At the DFT (r2SCAN) level, a Ga atom (bonded to 4 O; 2.27 Å from the defect) at interstitial H (charge +1; as a hydroxyl; nearest metals Ga at 2.3 Å, Ga at 2.3 Å, Zn at 2.5 Å, In at 2.9 Å and In at 3.0 Å) in InGaZnO4 (amorphous, low density, 5.53 g/cm³) (remark: not checked against measurements; a learned potential made the glass; includes a lasting rearrangement of the glass; without the cell's charged background, about 0.2 eV higher per unit of positive charge; with the core hole its sign may differ) shows a Ga 1s XPS binding energy shift (initial-state approximation) referenced to the mean of all Ga sites in the defect-free film of 0.17 eV and an initial-state Ga 1s core-level binding energy shift relative to the same atom in the defect-free structure of 0.07 eV.